Calculated properties

1. Ni₅PSc (space group P4/mmm): r²SCAN spectral reflectance R(λ) at 450 nm 52 %, spectral reflectance R(λ) at 550 nm 58 %, spectral reflectance R(λ) at 633 nm 65 %, spectral reflectance R(λ) at 650 nm 64 %
2. Ag₃Ba₂MgSb₄ (space group P4̄m2): r2SCAN+rVV10 spectral reflectance R(λ) at 450 nm 45 %, spectral reflectance R(λ) at 550 nm 41 %, spectral reflectance R(λ) at 633 nm 36 %, spectral reflectance R(λ) at 650 nm 35 %